First-principles data

MgGeN2 (space group R-3m), -1% biaxial strain in the (10-10) plane / PBEsol on HSE06 bands + spin-orbit coupling / isotropic average of the electron mobility at T = 300 K 407.1 cm2/V·s / electron mobility (strain-plane average, 300 K) 356.2 cm2/V·s / electron mobility μ_e normal to the strain plane at 300 K 508.8 cm2/V·s
hexagonal RbAlSi (rubidium aluminum silicide) (space group P-6m2, no. 187) / PBEsol on HSE06 bands + spin-orbit coupling / isotropic average of the electron mobility at T = 300 K 271.7 cm2/V·s / ab-plane electron mobility μ_e at T = 300 K 347.4 cm2/V·s / c-axis electron mobility at 300 K 120.5 cm2/V·s / directionally averaged hole mobility at 300 K 55.04 cm2/V·s / hole mobility in the ab plane at 300 K 81.43 cm2/V·s / hole mobility along the c axis at 300 K 2.250 cm2/V·s
orthorhombic ordered Mg0.5Zn0.5O (space group Pmmn, no. 59), -0.75% biaxial strain in the (100) plane / PBEsol on HSE06 bands + spin-orbit coupling / isotropic average of the electron mobility at T = 300 K 241.5 cm2/V·s / electron mobility (strain-plane average, 300 K) 254.7 cm2/V·s / electron mobility μ_e normal to the strain plane at 300 K 215.1 cm2/V·s
tetragonal PtS (platinum(II) sulfide) (space group P4_2/mmc, no. 131), +0.75% shear strain between [001] and [100] / PBEsol on HSE06 bands + spin-orbit coupling / isotropic average of the electron mobility at T = 300 K 383.0 cm2/V·s
InAlSb2 (space group R3m), -1.5% biaxial strain in the (0001) plane / PBEsol on HSE06 bands + spin-orbit coupling / isotropic average of the electron mobility at T = 300 K 1392 cm2/V·s / electron mobility (strain-plane average, 300 K) 1204 cm2/V·s / electron mobility μ_e normal to the strain plane at 300 K 1769 cm2/V·s / directionally averaged hole mobility at 300 K 1229 cm2/V·s / 300 K average hole mobility in the plane of the applied strain 1679 cm2/V·s / hole mobility μ_⊥ at 300 K (perpendicular to the strain plane) 327.0 cm2/V·s; vs measured: In0.5Al0.5Sb (alloy, F-43m): hole mobility = 80 cm²/(V s) (298 K, p-type)
tetragonal GaBP2 (space group P-4m2, no. 115), at 8 GPa / PBEsol on HSE06 bands + spin-orbit coupling (remark: doubtful) / isotropic average of the electron mobility at T = 300 K 1755 cm2/V·s / ab-plane electron mobility μ_e at T = 300 K 1315 cm2/V·s / directionally averaged hole mobility at 300 K 1001 cm2/V·s / hole mobility along the c axis at 300 K 1143 cm2/V·s
trigonal GaAl2P3 (gallium aluminum phosphide) (space group P3m1, no. 156), -1.6% uniaxial strain along [0001] / PBEsol on HSE06 bands + spin-orbit coupling / isotropic average of the electron mobility at T = 300 K 441.8 cm2/V·s / longitudinal electron mobility (parallel to stress, 300 K) 366.4 cm2/V·s / mean electron mobility transverse to the applied stress at 300 K 479.6 cm2/V·s / directionally averaged hole mobility at 300 K 255.4 cm2/V·s
tetragonal Ga2AlP2As (space group I-4m2, no. 119) / PBEsol on HSE06 bands + spin-orbit coupling / isotropic average of the electron mobility at T = 300 K 315.8 cm2/V·s / ab-plane electron mobility μ_e at T = 300 K 284.1 cm2/V·s / c-axis electron mobility at 300 K 379.1 cm2/V·s / electron mobility (strain-plane average, 300 K) 284.1 cm2/V·s / electron mobility μ_e normal to the strain plane at 300 K 379.1 cm2/V·s / directionally averaged hole mobility at 300 K 294.6 cm2/V·s
orthorhombic YScInN3 (yttrium scandium indium nitride) (space group Imm2, no. 44), -0.5% biaxial strain in the (001) plane / PBEsol on HSE06 bands + spin-orbit coupling / isotropic average of the electron mobility at T = 300 K 233.3 cm2/V·s / electron mobility (strain-plane average, 300 K) 164.6 cm2/V·s / electron mobility μ_e normal to the strain plane at 300 K 370.8 cm2/V·s / directionally averaged hole mobility at 300 K 86.41 cm2/V·s / 300 K average hole mobility in the plane of the applied strain 73.30 cm2/V·s / hole mobility μ_⊥ at 300 K (perpendicular to the strain plane) 112.6 cm2/V·s
rhombohedral CdInPSe (space group R3m, no. 160) / PBEsol on HSE06 bands + spin-orbit coupling / isotropic average of the electron mobility at T = 300 K 1858 cm2/V·s / ab-plane electron mobility μ_e at T = 300 K 1923 cm2/V·s / c-axis electron mobility at 300 K 1726 cm2/V·s / longitudinal electron mobility (parallel to stress, 300 K) 1726 cm2/V·s / mean electron mobility transverse to the applied stress at 300 K 1923 cm2/V·s / directionally averaged hole mobility at 300 K 104.0 cm2/V·s
GaAlAs2 (space group P3m1), +0.5% biaxial strain in the (0001) plane / PBEsol on HSE06 bands + spin-orbit coupling / isotropic average of the electron mobility at T = 300 K 3718 cm2/V·s / electron mobility (strain-plane average, 300 K) 4295 cm2/V·s / electron mobility μ_e normal to the strain plane at 300 K 2565 cm2/V·s / directionally averaged hole mobility at 300 K 349.6 cm2/V·s / 300 K average hole mobility in the plane of the applied strain 434.8 cm2/V·s
GeSi3 (space group R3m) / PBEsol on HSE06 bands + spin-orbit coupling / isotropic average of the electron mobility at T = 300 K 1166 cm2/V·s / ab-plane electron mobility μ_e at T = 300 K 1166 cm2/V·s / c-axis electron mobility at 300 K 1166 cm2/V·s / electron mobility (strain-plane average, 300 K) 1166 cm2/V·s / electron mobility μ_e normal to the strain plane at 300 K 1166 cm2/V·s / directionally averaged hole mobility at 300 K 1038 cm2/V·s